DFT-LDA run on Sr2Zr3O8 (space group C2/m, #12), (110) face, 5.6 Å thick film (remark: doubtful: it includes the strain energy of another functional's geometry) finished: surface energy per unit area = 1.3 J m-2
SevenNet-l3i5+D3(BJ) (machine-learned potential) run on cubic CeO2, (111) face, 9.3 Å thick film finished: surface energy per unit area = 1.0 J m-2; vs measured: CeO2 (Fm-3m): mean surface energy = 0.86 J/m² (surface enthalpy, hydrated surface, averaged over facets, calorimetry on nanoparticles)